Calculations on PbBi6O12 [P-1] with r²SCAN (remark: with spin-orbit coupling) yield an E_hull (compound itself excluded from the hull) of 44 meV atom⁻¹.
With r²SCAN, we obtain for CoRuSi2 [P21] an E_hull (compound itself excluded from the hull) of 15 meV atom⁻¹.
With r2SCAN+rVV10, we obtain for LuBiB15C11N15H26Te3 [P1] an E_hull (compound itself excluded from the hull) of 20 meV atom⁻¹.
With r²SCAN, we obtain for Ba2Re2O9 [Pnma] an E_hull (compound itself excluded from the hull) of -14 meV atom⁻¹.
With r2SCAN+U, we obtain for Ti5V2O13 [P-1] an E_hull (compound itself excluded from the hull) of 14 meV atom⁻¹.
Calculations on CuAgAsP3 [P21/c] with r2SCAN+rVV10 yield an E_hull (compound itself excluded from the hull) of 50 meV atom⁻¹ and a crystal binding energy relative to isolated atoms of 3.55 eV/atom.
Calculations on In7Ir9S24 [C2/m] with r2SCAN+rVV10 yield an E_hull (compound itself excluded from the hull) of 53 meV atom⁻¹ and a crystal binding energy relative to isolated atoms of 4.57 eV/atom.
With r²SCAN, we obtain for CsPdTe [Pnma] an E_hull (compound itself excluded from the hull) of -6 meV atom⁻¹ and a D(EF) of 0.26 per eV per atom.